Within PBEsol, the rubidium titanium fluoride Rb$_2$TiF$_5$ (space group #123) is found to have a D(E) averaged from about 0.4 eV below to about 0.4 eV above E$_F$ of 0.343 states/eV per atom, a spin polarization near the Fermi level of 98.42 % and a highest spin moment of any atom of 0.743 μB. Within HSE06, TiHf$_5$C$_5$N (space group #10) is found to have a D(E) averaged from about 0.4 eV below to about 0.4 eV above E$_F$ of 0.125 states/eV per atom. Sr$_2$Pd$_4$PAs$_3$ (space group #115) was studied in AM05, where its D(E) averaged from about 0.4 eV below to about 0.4 eV above E$_F$ equals 0.508 states/eV per atom. Within r2SCAN, Ti2Si (space group I4/mcm) is found to have a D(E) averaged from about 0.4 eV below to about 0.4 eV above E$_F$ of 0.560 states/eV per atom. A neutral Ge vacancy (site 2 of 2) in GeSiC3 (space group Cm) (50-atom cell) was studied in r²SCAN+SOC, where its D(E) averaged from about 0.4 eV below to about 0.4 eV above E$_F$ equals 0.116 states/eV per atom. the Ti-Nb-Co-Al compound Ti$_2$NbCo$_2$Al$_3$ (space group #25) was studied in r²SCAN+rVV10, where its D(E) averaged from about 0.4 eV below to about 0.4 eV above E$_F$ equals 0.665 states/eV per atom, its spin polarization near the Fermi level equals 20.22 % and its highest spin moment of any atom equals 1.277 μB. Within LDA, neutral Ru$_\text{Pt}$ in Ru-Co-Pt-Al compound Ru$_2$CoPtAl$_4$ (space group #65) (32 atoms/cell) is found to have a D(E) averaged from about 0.4 eV below to about 0.4 eV above E$_F$ of 0.537 states/eV per atom, a total spin moment m$_s$ of the cell of 0.000 μB and a highest spin moment of any atom of 0.001 μB. Cd$_\text{Pd}$ (site 3 of 5) in Mn-Pd-Au compound MnPd$_{14}$Au (space group #123) (site fraction 1/28) was studied in PBEsol, where its D(E) averaged from about 0.4 eV below to about 0.4 eV above E$_F$ equals 1.340 states/eV per atom, its spin polarization near the Fermi level equals 5.49 % and its highest spin moment of any atom equals 3.982 μB.